DFT results

We ran DFT (PBEsol) on rhombohedral ordered Mg0.125Zn0.875O (R3m, #160) (remark: doubtful: it includes the strain energy of another functional's geometry) and found that its E_f is -1.63 eV atom⁻¹.
When MgCd2Te3 (P3m1) (+2% biaxial strain in the (0001) plane) is calculated with HSE06@PBE, the calculated VBM–CBM gap is 1.69 eV.
When orthorhombic Zr2SnHfO6S2 (Fmm2, #42) is calculated with DFT (PBE) (remark: doubtful: it includes the strain energy of another functional's geometry), the E_f is -2.45 eV atom⁻¹.
When 4H-germanium (+3% equibiaxial strain in (0001)) is calculated with BLYP, the calculated VBM–CBM gap is 0.00 eV.
When Sr2RhO4 (I4/mmm) is calculated with DFT (PBE), the E_f is -1.98 eV atom⁻¹.
We ran MACE-MPA-0 (machine-learned potential) on tetragonal PbMnCu2S4 (I-42m, #121) and found that its E_f is -0.36 eV atom⁻¹.
When a two-dimensional (2D) nanosheet of boron nitride (BN) (ε_biax = +1.6% in plane) is calculated with PW91, the lowest Γ-point phonon frequency excluding acoustic modes (imaginary reported as negative) is 812.6 cm⁻¹.
We ran DFT (PBEsol) on orthorhombic GePb8C (Imm2, #44) and found that its volume per atom is 34.4 A^3/atom.
When LiInBr2I2 (P2/m) (+2% biaxial strain in the (100) plane, other dimensions held) is calculated with PET-OMAD-S+D3(BJ) (machine-learned potential), the E_strain is 3.851 meV/atom and the mean in-plane normal stress in the tension-positive convention is 1.022 GPa.
We ran DFT (PBE) on Zn4S2SeTe (P3m1) and found that its E_f is -0.64 eV atom⁻¹.
When orthorhombic tantala (Ta2O5) (Cmmm, #65) (+2.25% (001) biaxial strain, out-of-plane dimension fixed) is calculated with PET-MAD-S 1.6 (machine-learned potential) (remark: without LO-TO splitting), the highest-frequency Γ mode without LO–TO splitting is 733 cm⁻¹.
When trigonal barium chloride (BaCl2) (P-3m1, #164) is calculated with r2SCAN+rVV10 (remark: doubtful: it includes the strain energy of another functional's geometry), the relative energy vs. the Pnma polymorph is 179.7 meV/atom.